Simulation summary

We ran PBEsol+DMFT on LaNiO2 (P4/mmm) (-3% biaxial strain in the (100) plane) and found that its largest lasting moment of a d shell in the paramagnet is 0.734 μB and its largest instantaneous moment of a d shell is 1.079 μB.
We ran PBEsol+DMFT on tetragonal CuTi₂As₃ (P4̄m2, #115) and found that its largest lasting moment of a d shell in the paramagnet is 0.148 μB, its largest instantaneous moment of a d shell is 1.603 μB and its mass enhancement of the quasiparticles is 1.141.
We ran PBEsol+DMFT on hexagonal Zr₅MoC₂N₄ (P6̄m2, #187) and found that its largest lasting moment of a d shell in the paramagnet is 0.183 μB, its largest instantaneous moment of a d shell is 1.675 μB and its mass enhancement of the quasiparticles is 1.072.
We ran PBEsol+DMFT on rhombohedral KFePb₂O₆ (R3, #146) (remark: not the ground state) and found that its largest lasting moment of a d shell in the paramagnet is 2.943 μB and its largest instantaneous moment of a d shell is 3.192 μB.
We ran PBEsol+DMFT on monoclinic AgMnO₂ (C2/m, #12) (ε_biax = +2% in the (100) plane, all other strains zero) (remark: not the ground state) and found that its largest lasting moment of a d shell in the paramagnet is 3.916 μB and its largest instantaneous moment of a d shell is 3.991 μB.
We ran PBEsol+DMFT on hexagonal TiAs (P6₃/mmc, #194) (uniaxial strain ε = +3% along [112̄0]) and found that its largest lasting moment of a d shell in the paramagnet is 0.120 μB, its largest instantaneous moment of a d shell is 1.617 μB and its mass enhancement of the quasiparticles is 1.206.
We ran PBEsol+DMFT on trigonal CrHfWN₃ (P3m1, #156) (in the CrTiWN₃ lattice) and found that its largest lasting moment of a d shell in the paramagnet is 0.523 μB, its largest instantaneous moment of a d shell is 1.947 μB and its mass enhancement of the quasiparticles is 1.411.
We ran PBEsol+DMFT on Ni6GaAs (P4/mmm) and found that its largest lasting moment of a d shell in the paramagnet is 0.118 μB, its largest instantaneous moment of a d shell is 1.012 μB and its mass enhancement of the quasiparticles is 1.610.
We ran PBEsol+DMFT on hexagonal Sc₃PtRh₂Ga₃ (P6̄2m, #189) and found that its largest lasting moment of a d shell in the paramagnet is 0.006 μB, its largest instantaneous moment of a d shell is 1.171 μB and its mass enhancement of the quasiparticles is 1.018.
When cubic CrAg₃Te₄ (P4̄3m, #215) is calculated with PBEsol+DMFT, the largest lasting moment of a d shell in the paramagnet is 2.167 μB and the largest instantaneous moment of a d shell is 2.866 μB.
When trigonal ZrNb₂ReS₈ (P3m1, #156) (ε_biax = +1.6% in the (0001) plane, all other strains zero) is calculated with PBEsol+DMFT, the largest lasting moment of a d shell in the paramagnet is 0.311 μB, the largest instantaneous moment of a d shell is 1.702 μB and the mass enhancement of the quasiparticles is 1.173.
When rhombohedral VAl (R3̄m, #166) is calculated with PBEsol+DMFT, the largest lasting moment of a d shell in the paramagnet is 0.399 μB, the largest instantaneous moment of a d shell is 1.916 μB and the mass enhancement of the quasiparticles is 1.373.